First-principles data

## the reaction cyclo[CH(CH3)CH2CH2CH2CH2]* → cyclo[C(CH3)CH2CH2CH2CH2]* + H* on Rh(100)
harmonic transition-state theory on optB88-vdW//rev-vdW-DF2 results
remark: the same calculation in rev-vdW-DF2 missed its lab check on barriers
log10(k$_{1}$/s⁻¹), forward step, T = 200 °C: 6.1
log10(k$_{1}$/s⁻¹), forward step, T = 300 °C: 7.2
log10(k$_{1}$/s⁻¹), forward step, T = 400 °C: 8.0
log10 k$_{b}$ (s⁻¹ per site, unit coverages) at 300 °C: 7.0
log10 of the reaction probability per gas-surface collision at 300 °C: -1.5

## rock-salt AlN co-doped with 8.33 at.% Sr and 8.33 at.% Hf (cation basis), cell and ions relaxed to zero stress, single Al$_{40}$Sr$_{4}$Hf$_{4}$N$_{48}$ SQS cell
HSE06 on r2SCAN+rVV10 geometries results
remark: the same calculation in r2SCAN+rVV10 missed its lab check
energy relative to the wurtzite phase: 378.2 meV per formula unit

## amorphous In-Ga-Zn oxide (In:Ga:Zn = 1:4:1), O atom (bonded to 1 In and 2 Ga; 2.53 Å from the defect) at an O vacancy holding one H (charge +1; as H on metal; the missing O was bonded to 3 Ga; nearest metals Ga at 1.7 Å, Ga at 1.9 Å, Ga at 2.4 Å, Ga at 3.6 Å and Ga at 3.8 Å)
LAK on r2SCAN geometries results
remark: such values missed their lab check; a learned potential made the glass
¹⁷O quadrupolar coupling constant C_Q: 5.10 MHz

## 3C-SiC in F$\bar{4}$3m, #216, Zn dopant on a Si site, spin magnetic moments of 3 and 2 μB in charge states +1 and 0, respectively
HSE06 + one-dimensional multiphonon theory results
remark: the carrier changes its orbital on the way; from an extrapolated curve; such values missed their lab check badly, and real capture can be far faster
hole capture cross section by direct multiphonon emission at 300 K for the defect in charge state 0: 1.4e-14 cm²
hole capture cross section by direct multiphonon emission at 150 K for the defect in charge state 0: 1.9e-14 cm²
hole capture cross section by direct multiphonon emission at 450 K for the defect in charge state 0: 1.1e-14 cm²
hole trapping coefficient at 300 K via direct multiphonon emission, trap charge state 0 prior to capture: 1.2e-07 cm³/s
activation energy of the hole capture cross section near 300 K for charge state 0: -0.01 eV

## SiHCl$_{3}$* → SiCl$_{3}$* + H* step on Ni/Si-terminated NiSi(111) carrying 1.9 preadsorbed N,N'-dimethylacetamidinate (Me-amd) ligands per nm², 1.54 nm² cell, Me-amd: N,N'-dimethylacetamidinate
harmonic transition-state theory on rev-vdW-DF2 results
remark: this method missed its lab check on clean surfaces' barriers; the layer rearranges into a higher form than its reference, and a lower one may exist; the search may have missed a lower arrangement of the layer; any barrier to entering the layer is left out; may be too fast, as any rise to the separated fragments isn't counted
decadic logarithm of the reactive sticking coefficient at 300 °C in the absence of blocking by the layer: -3.3

## oxygen vacancy with 2 incorporated hydrogen atoms near the interface of amorphous La$_{2}$O$_{3}$ on amorphous HfO$_{2}$, depth in a-HfO$_{2}$ = 0.5 Å, relative to interface 1
HSE06 results
remark: one site in one model; includes a wider rearrangement of the stack; this method missed its lab check
(+2/0) charge transition level above the VBM of amorphous La$_{2}$O$_{3}$: 3.09 eV

## parallel bilayer of H-WTe2 on PtS2 sliding from AbC AbA to AbC BcB stacking, stacking sequence read from the bottom up, capital letters denote anions, lattice-matched by strain
HSE06-D3(BJ) on r2SCAN+rVV10 geometries results
remark: not checked against measurements
change in the electrostatic potential jump, upper minus lower vacuum: -39.2 mV
switchable 2D polarisation (half the magnitude of the change in vertical dipole per unit area): 0.174 pC/m

## additional F atom in a-Ta$_{75}$Si$_{25}$, single cell, highest saddle along the lowest-barrier percolating path, neighbours Ta at 2.08, 2.11, 2.16, 2.63 Å, no ZPE
RPBE on rescaled r2SCAN geometries results
remark: not checked against measurements; for H in metallic glasses such barriers are mostly above the measured ones; a learned potential made the glass
energy barrier to permeation per permeating atom measured from gas-phase F$_{2}$: -0.11 eV
activation energy of the diffusion coefficient: 1.55 eV

## Si3N4 on Si(001), Si atom (bonded to 4 Si at 2.35 to 2.42 Å; 2.3 Å from the defect's centre; 7.8 Å into the Si from the other interface) at a Si vacancy (charge -1; spin moment 1 μB; 9.3 Å into the Si from the interface) in a stack
r2SCAN ΔSCF on HSE06 geometries results
remark: atoms' shifts narrowly missed their lab check; one small model of the interface; the mean of any spin-split line; the frozen core made Si's shifts 12% too large in test molecules
ΔE$_{B}$(Si 2p) relative to the same atom in the defect-free system: -0.40 eV

## gaseous HfI, name: hafnium monoiodide
binary-encounter-Bethe (BEB) theory on Hartree-Fock orbitals with an ωB97M-V threshold results
remark: not checked against measurements; its ionization threshold is unsure
total ionisation cross section σ$_{ion}$ for 8 eV electrons: 0.505 Å²
total ionisation cross section σ$_{ion}$ for 10 eV electrons: 1.69 Å²
total ionisation cross section σ$_{ion}$ for 12 eV electrons: 3.27 Å²

## monoclinic Ga$_{2}$O$_{3}$, Sn dopant on a Ga site neighboring a C dopant on an O site, charge 0, spin 1/2, on the Ga site with 6 O at a mean 2.00 Å and the O site with 3 Ga at a mean 1.87 Å, about Cs symmetry, nucleus: Ga with 6 O at 1.95 to 2.11 Å, 3.36 Å from the atom with the most spin
r2SCAN on HSE06 geometries results
remark: this charge is never the stable one; the isotropic part lacks core polarization; in a test radical the isotropic part was over 25% off the all-electron value
A$_{iso}$(⁶⁹Ga): -7.67 MHz
anisotropic part (A∥ − a$_{iso}$)/2 of the ⁶⁹Ga hyperfine interaction: 0.33 MHz

## amorphous phase of In-Ga-Zn-O with 2:1:3 cation stoichiometry, Zn atom (bonded to 4 O; 3.80 Å from the defect) at interstitial H (charge -1; as a hydroxyl; nearest metals Zn at 2.2 Å, In at 2.4 Å, In at 2.6 Å, Zn at 2.7 Å and Zn at 2.8 Å)
r2SCAN results
remark: not checked against measurements; a learned potential made the glass; it may ionize in a larger cell; metals trap two of the electrons, and in HSE06 such forms are almost never as stable as charge +1; without the cell's charged background, about 0.2 eV higher per unit of positive charge; with the core hole its sign may differ
Zn 1s XPS binding energy shift (initial-state approximation) referenced to the mean of all Zn sites in the defect-free film: -0.05 eV
Zn 1s binding energy shift in the initial-state approximation, relative to the same atom without the defect: 0.01 eV

## interstitial In near the a-Al$_{2}$O$_{3}$/a-InGaZn$_{4}$O$_{7}$ interface, 4.6 Å into the amorphous Al2O3 from interface 1, bonded to 5 O at charge +3, bonded to 1 Al + 3 O at charge +1
HSE06 results
remark: one site in one model
total spin magnetization in charge state +2: 1 μB
length of the shortest bond formed by the In atom, with O, charge state +2: 2.078 Å
q$_{IAO}$(In), charge state +2: 0.99 e
Hirshfeld spin moment of the In atom carrying the most spin, charge state +2: 0.46 μB

## vapor-phase ligand metathesis of RuHF$_{4}$ with BH$_{3}$ giving RuH$_{2}$F$_{3}$ and BH$_{2}$F
r2SCAN-D4//ωB97X-D3(BJ) results
remark: not checked against measurements; a species has a lower, rearranged form; a species is a high-lying doublet, not what would really form
enthalpy change of the reaction at 298 K: -16.7 kJ mol⁻¹

## Zn2SnO4 (P4122) with Hf on 6.25% of the Zn sites (1.5×10²¹ cm⁻³), periodic array of neutral dopants, site beside 6 O, at the undoped r2SCAN lattice, site symmetry 2, no spin-orbit coupling
HSE06 on r2SCAN geometries results
remark: not checked against measurements
calculated intrinsic band gap of the host material: 3.226 eV

## Cu replacing Ni at the Σ3 (111)[1$\bar{1}$0] symmetrical tilt grain boundary in C1 NiSi$_{2}$, 0.88 nm² per solute atom
RPBE results
remark: not checked against measurements
minimum segregation energy over all sites, relative to a substitutional site in bulk NiSi$_{2}$ (negative if bound): -0.60 eV

## ordered Ga$_{0.5}$Al$_{0.5}$Sb in P$\bar{4}$m2, #115, C interstitial, ordered compound, μ$_{i}$ set to the pure elements
HSE06 results
remark: a lower state may be missing; not checked against measurements
formation energy for E$_{F}$ in the middle of the band gap: 4.33 eV
favoured charge state with the Fermi energy at the middle of the band gap: 0.00 e
formation energy at the VBM for charge state +1: 4.21 eV
formation energy at the VBM for charge state 0: 4.33 eV
formation energy at the VBM for charge state -1: 5.15 eV
formation energy at the VBM for charge state -2: 6.10 eV

## C substituting for O near the a-SiO$_{2}$/a-InGaZnO$_{4}$ interface, depth in a-InGaZnO$_{4}$ = 1.7 Å, relative to interface 1
HISS results
remark: one site in one model; a metastable level in HSE06; includes a wider rearrangement of the stack; the same calculation in HSE06 missed its lab check
(+3/+2) charge transition level above the VBM of amorphous InGaZnO$_{4}$: 2.27 eV

## alpha-Al2O3 in R-3c, Ga on Al's site next to La on Al's site, charge -1, spin 1/2, about C1 symmetry, nucleus: O with 3 Al at 1.79 to 1.91 Å and 1 Ga at 2.00 Å, 2.0 Å from the atom with the most spin
DD-PBE0 on HSE06 geometries results
remark: this charge is never the stable one
isotropic ¹⁷O hyperfine constant A$_{iso}$: -142 MHz
¹⁷O dipolar hyperfine coupling T (A∥ = a$_{iso}$ + 2T): -15.3 MHz
nuclear quadrupole coupling constant of ¹⁷O: 1.78 MHz
net unpaired spin inside the atomic Voronoi polyhedron: 0.100 electrons

## amorphous In-Ga-Zn oxide (In:Ga:Zn = 10:1:1), In atom (neighbours O at 2.07, 2.12, 2.15 and 2.16 Å; H at 1.89 Å; nearest metal In at 3.30 Å; 1.9 Å from the defect) at an O vacancy holding one H (charge -1; as H on metal; the missing O was bonded to 3 In and 1 Ga; nearest metals In at 1.8 Å, Ga at 1.9 Å, In at 2.4 Å, In at 2.8 Å and In at 3.4 Å)
HSE06 ΔSCF on r2SCAN geometries results
remark: not checked against measurements; a learned potential made the glass; it may ionize in a larger cell; metals trap two of the electrons, and in HSE06 such forms are almost never as stable as charge +1; without the cell's charged background, about 0.2 eV higher per unit of positive charge
ΔE$_{B}$(In 3d) with respect to the pristine-film In average: -0.20 eV

## monolayer of ZrOI2 isostructural with NbOI2, after relaxation of an initially polar structure
r2SCAN results
remark: not checked against measurements; it has no polar well
VBM relative to the vacuum level above: -5.970 eV
conduction band minimum relative to the top vacuum level: -4.649 eV

## amorphous Ga-Zn mixed oxide with a molar Ga-to-Zn ratio of 2:1, O atom (bonded to 2 Ga and 1 Zn; 3.54 Å from the defect) at interstitial H (charge +1; as a hydroxyl; nearest metals Ga at 2.4 Å, Zn at 2.5 Å, Zn at 2.6 Å, Ga at 2.7 Å and Ga at 3.0 Å)
r2SCAN results
remark: such values missed their lab check; a learned potential made the glass; includes a lasting rearrangement of the glass
¹⁷O quadrupolar coupling constant C_Q: 6.26 MHz
quadrupolar asymmetry parameter η$_{Q}$: 0.24

## Si in Fd$\bar{3}$m, #227, Ar interstitial at the 90° Shockley partial dislocation, Burgers vector 1/6⟨112⟩, line along ⟨110⟩, glide plane (111), core structure: glide set, with the double-period reconstruction, one defect per 15.4 Å of line
HSE06 on r2SCAN geometries results
remark: the same calculation in r2SCAN missed its lab check
segregation energy to the dislocation for charge state 0, sign chosen so that positive means attraction: 2.99 eV

## nitrided SiO$_{2}$/4H-SiC (polar faces), Si atom (bonded to 4 C at 1.85 to 1.93 Å; 1.8 Å from the defect's centre; 1.4 Å into the 4H-SiC from the interface at the C face (000-1) of 4H-SiC) at a C dangling bond (backed by three Si) (charge 0; spin moment 1 μB; 1.0 Å into the 4H-SiC from the interface at the C face (000-1) of 4H-SiC) in a stack
HSE06 ΔSCF results
remark: atoms' shifts narrowly missed their lab check; one small model of the interface; the mean of any spin-split line; the frozen core made Si's shifts 12% too large in test molecules
ΔE$_{B}$(Si 2p) relative to the same atom in the defect-free system: -0.04 eV